compound & space group & case & functional & remark & result \\
\hline
Zr$_2$TiNbN$_4$(110) & P4mm & 11.1 Å slab & HSE06 & - & density of states within about 0.2 eV of the Fermi level 0.294 states/eV per atom \\
D022 TaNi$_3$(100) & I4/mmm & 7.2 Å slab & LDA & - & density of states within about 0.2 eV of the Fermi level 0.983 states/eV per atom \\
MgYPd$_2$(110) & P4/mmm & 9.5 Å slab & HSE06 & - & density of states within about 0.2 eV of the Fermi level 0.344 states/eV per atom \\
Nb$_2$O$_2$F$_3$(001) & C2/c & 13.4 Å slab & r2SCAN+rVV10 & - & density of states within about 0.2 eV of the Fermi level 0.313 states/eV per atom \\
Nb3As2P & Imm2 & (010) surface, 15.2 Å film & HSE06 & - & density of states within about 0.2 eV of the Fermi level 0.302 states/eV per atom \\
TaMo$_2$(110) & P4/mmm & 6.7 Å slab & vdW-DF3-opt1 & - & density of states within about 0.2 eV of the Fermi level 1.194 states/eV per atom \\
Rh$_5$Ni$_4$(101) & I4/mmm & 6.6 Å slab & HSE06 & - & density of states within about 0.2 eV of the Fermi level 0.394 states/eV per atom; spin polarisation near the Fermi level -29.55 %; largest spin moment on one atom 1.272 μB \\
CoPt2Pd2 & I4/mmm & (110) surface, 3.8 Å film & AM05 & - & density of states within about 0.2 eV of the Fermi level 1.612 states/eV per atom; spin polarisation near the Fermi level -35.54 %; largest spin moment on one atom 2.128 μB \\
In$_5$Sn(10$\bar{1}$0) & R32 & 6.6 Å slab & HSEsol & - & density of states within about 0.2 eV of the Fermi level 0.412 states/eV per atom \\
ZrPd4Al3 & R-3m & (10-10) surface, 3.8 Å film & r2SCAN & - & density of states within about 0.2 eV of the Fermi level 0.621 states/eV per atom \\
HfZrAsP & P$\bar{3}$m1 & - & HSE06 & - & density of states within about 0.2 eV of the Fermi level 0.212 states/eV per atom \\
Pd$_6$CuAl$_2$(001) & Fmmm & 18.2 Å slab & MS-B86bl & - & density of states within about 0.2 eV of the Fermi level 0.311 states/eV per atom \\
Ti2InN & R-3m & (11-20) surface, 9.2 Å film & r2SCAN & - & density of states within about 0.2 eV of the Fermi level 0.533 states/eV per atom \\
V6Ga2C & I4/mmm & (101) surface, 8.8 Å film & r2SCAN & - & density of states within about 0.2 eV of the Fermi level 0.754 states/eV per atom \\
Pt$_3$Cu$_4$ & R3m & - & HSE06 & - & density of states within about 0.2 eV of the Fermi level 0.323 states/eV per atom \\
Sc$_3$CAs & Cmcm & - & r2SCAN+SOC & - & density of states within about 0.2 eV of the Fermi level 0.702 states/eV per atom \\
Ni$_3$Ge(100) & Pmmn & 8.1 Å slab & TASK & - & density of states within about 0.2 eV of the Fermi level 0.859 states/eV per atom \\
SrNiGe$_2$(11$\bar{2}$0) & R$\bar{3}$m & 6.0 Å slab & r2SCAN & doubtful & density of states within about 0.2 eV of the Fermi level 0.540 states/eV per atom \\
Ti$_3$Ta$_2$Ru$_4$Co(110) & P4mm & 6.4 Å slab & HSE06 & - & density of states within about 0.2 eV of the Fermi level 0.565 states/eV per atom \\
GdCu$_2$In & Fm$\bar{3}$m & - & PBEsol & - & density of states within about 0.2 eV of the Fermi level 0.376 states/eV per atom; mean Fermi velocity 6.424 10⁵ m/s; spin polarisation near the Fermi level -17.01 %; largest spin moment on one atom 6.987 μB \\
SnPtGe(110) & F$\bar{4}$3m & 6.6 Å slab & r2SCAN & doubtful & density of states within about 0.2 eV of the Fermi level 0.467 states/eV per atom \\
Zr$_4$Zn$_3$Al(110) & P4/mmm & 10.8 Å slab & optPBE-vdW & - & density of states within about 0.2 eV of the Fermi level 1.036 states/eV per atom \\
HfZr$_2$TiN$_4$ & P$\bar{6}$m2 & - & HISS & - & density of states within about 0.2 eV of the Fermi level 0.232 states/eV per atom \\
IrZn$_8$ & - & (100) film, film thickness ~8 Å, {110}-oriented with respect to the parent cubic axes & HSE06 & - & density of states within about 0.2 eV of the Fermi level 0.260 states/eV per atom \\